PdPS in Pbcn by r2SCAN+rVV10 → compression modulus 71 GPa
orthorhombic CsB<sub>3</sub>Se<sub>5</sub> in P2<sub>1</sub>2<sub>1</sub>2<sub>1</sub> by HSE06 → computed bandgap energy 2.69 eV
rhombohedral ZnBPO in R3m, temperature: 300, grain: 20 by r²SCAN → LTC in the direction of easiest heat flow at 300 K from the phonon Boltzmann equation at the r2SCAN level 29.72 W/mK, lattice contribution to the thermal conductivity at 300 K (directional average, single isotope per element, r2SCAN + BTE) 30.27 W/mK, relative weight of four-phonon processes in the scattering of heat-conducting phonons at 300 K (r2SCAN Boltzmann transport) 5.9 %, MFP below which phonons contribute 50% of κ<sub>lat</sub> at 300 K (r²SCAN, BTE) 157.9 nm, lattice thermal conductivity along the a axis at 300 K from the Boltzmann transport equation with r2SCAN 29.72 W/mK, b-axis lattice thermal conductivity at 300 K from the Boltzmann transport equation with r2SCAN 29.72 W/mK
tetragonal AgGaGeSiP<sub>4</sub> in I-4 by r²SCAN → average volume per atom 20.1 Å³/atom